Computed values

Within PBEsol, SnSi5As8 [Pm, monoclinic] is found to have a volume per atom of 23.3 Å³/atom.